Calculated properties

According to ωB97M-V//ωB97X-D3(BJ), gaseous Ru(C2H5)Cl3 (remark: a ground state's spin is unsure) has a spin-splitting energy E(S = 1) − E(S = 0) of 4.6 kJ mol⁻¹.
According to r2SCAN+rVV10, the 6-cation-layer free-standing (101̄0) slab of hexagonal wurtzite GaN (P63mc) (2×1 lateral cell (33 Å²), no adsorbates, 1 substitutional Y at Ga sites, dopants in cation layer 1 from the surface) (remark: not checked against measurements; the k-mesh can miss a band edge) has an IP (surface near the dopants) of 3.64 eV, an ionisation potential of the surface furthest from the dopants of 5.93 eV, an electron affinity of the surface near the dopants of 1.86 eV, an EEA at the face opposite the dopant side of 4.15 eV and a calculated energy gap (counting any surface states) of 1.78 eV.
At the r2SCAN molecular dynamics level, one impact of a neutral 50 eV Ar atom on bare Cu(111) (incident at 55° from the normal, on a line that passes 1.26 Å from Cu at the top and 0.38 Å from Cu at the top, slab at 0 K, at the moment of the greatest force on the projectile) (remark: one trajectory, not a mean) shows a force on the incident particle of 49.4 eV/Å, a projectile–nearest Cu distance of 1.46 Å, a height of the topmost host atom minus that of the projectile of -1.23 Å and a projectile kinetic energy of 29.51 eV.
According to HSE06-D3(BJ)//r2SCAN+rVV10, the etch step *Ga + *NH2 + HBr(g) → *Ga-Br + NH3(g) (HBr turning NH2 into NH3) on GaN(0001) surface with 3/4 ML NH₂ and 1/4 ML NH₃ atop the surface Ga atoms (1.05 nm² surface cell) (remark: not checked against measurements; the polar slab has an unscreened field) has a ΔE (separated reactants → separated products, best site) of -1.42 eV and a reaction energy to the adsorbed products, referenced to the separated reactants, excluding desorption of -0.88 eV.
According to transition-state theory on r2SCAN+rVV10, the etch step (*Ge)3GeF + HCl(g) → (*Ge)2GeClF + *GeH (HCl breaking the Ge-Ge back bond) on Ge(111) with one F on each top Ge atom (1.25 nm² surface cell) (remark: this method missed its lab check on barriers) has a log10(rate/s⁻¹) per free site, from the gas at 1 Torr and 25 °C of -19.1, a log10(rate/s⁻¹) per free site, from the gas at 1 Torr and 250 °C of -9.7, a log10(rate/s⁻¹) per free site, from the gas at 1 Torr and 600 °C of -4.6 and a base-10 logarithm of the forward rate constant in s⁻¹ at 25 °C, with the adsorbed state as the initial state of -12.1.
According to RPBE on rescaled r2SCAN geometries, Cl at an interstitial site (Clᵢ) in Nb₂N (P3̄1m) (minimum-energy position, for HCl decomposing to dissolved Cl and free H₂) (remark: not checked against measurements; the lowest interstitial has a host atom off its site, which may take a high barrier to reach; in the undisturbed crystal it would dissolve less, bind to vacancies more strongly and perhaps move faster) has a solution energy E_sol excluding zero-point energy of 5.08 eV and a solution energy including r2SCAN zero-point energy of 5.10 eV.
According to rev-vdW-DF2, an ordered monolayer of the alcohol C4H10O (R-OH → RO* + H*, R = butyl, H* on a surface anion) on bare SnO₂(110) in the rutile structure (remark: not checked against measurements; sensitive to the slab's thickness; a small difference, which magnifies errors) has a differential reaction energy per molecule from 2.33 to 3.11 molecules/nm² (negative = favorable) of -1.6 eV.
At the r2SCAN with half a core hole level, an O atom (neighbours Zn at 1.96 Å (which has 4 O), In at 2.15 Å (5 O), In at 2.27 Å (6 O), In at 2.33 Å (6 O); 2.14 Å from the defect) at an O vacancy (charge +2; the missing O was bonded to 2 In and 2 Zn; nearest metals Zn at 2.2 Å, In at 2.3 Å, In at 2.5 Å, Zn at 2.5 Å and In at 3.4 Å) in amorphous oxide with a metal composition of In:Ga:Zn = 10:1:1 (spectrum broadened by 1 eV, photon energies calibrated using the experimental ZnO peak) (remark: such values missed their lab check; a learned potential made the glass) shows an O K-edge XANES peak energy (peak 5 of 5) of 544.4 eV.